DFT results

r2SCAN gives TbYO2Te [P21/m] a cell volume per atom of 20.5 A^3/atom. r2SCAN predicts that MgIn4Bi [Cmcm] has a cell volume per atom of 27.1 A^3/atom. r2SCAN+rVV10 gives Cs2KCuCl6 [Fm-3m] a cell volume per atom of 29.2 A^3/atom. r2SCAN+rVV10 predicts that C14H12Br2CdN4S2 [P-1] has a cell volume per atom of 12.3 A^3/atom. r2SCAN+U+rVV10 gives titanium(II) chloride [Pc] a cell volume per atom of 21.7 A^3/atom. r2SCAN+rVV10 gives Na2CuPuCl8 [P-1] a cell volume per atom of 25.6 A^3/atom. r2SCAN predicts that Ag3Au6Ga [P21/m] has a cell volume per atom of 17.4 A^3/atom. r2SCAN predicts that SrRhGa3 [I4mm] has a cell volume per atom of 20.2 A^3/atom. r2SCAN predicts that Ba2PdZn6Al [R-3m] has a cell volume per atom of 22.5 A^3/atom. r2SCAN predicts that CaPd2In2 [P21/m] has a cell volume per atom of 21.7 A^3/atom. r2SCAN+rVV10 predicts that Cs3OsN3 [P63/m] has a cell volume per atom of 29.1 A^3/atom. r2SCAN gives Ac2O2(O2) [C2/m] a cell volume per atom of 17.2 A^3/atom.